{"formula": "ordered LaCsSe0.5S0.5Te", "sg": "Pm", "xc": "DFT (PBEsol)", "energy of mixing from LaCsSeTe and LaCsSTe in the R3m structure [meV/atom]": 1.457}
{"formula": "ordered LaCsSe0.25S0.75Te", "sg": "R3m", "xc": "hybrid DFT (HSE06)", "energy of mixing from LaCsSeTe and LaCsSTe in the R3m structure [meV/atom]": 1.095}